Simulation summary

At the HSE06-D3(BJ) level, the band of the Si-O stretch of OH bonded to Hf and Si (one mode per cell) at the reacting site before the step O-HfCl3* + H2 → O-HfHCl2* + HCl (earlier: HfCl4 binds at O-H and loses Cl as HCl) on (101)-oriented alpha-cristobalite SiO2 with 4.9 Q3 Si-OH surface sites per nm² (1.6 nm² supercell) (remark: such values missed their lab check in r2SCAN+rVV10; less sure, as it couples to atoms that were held) shows a harmonic vibrational frequency of 838 cm^-1.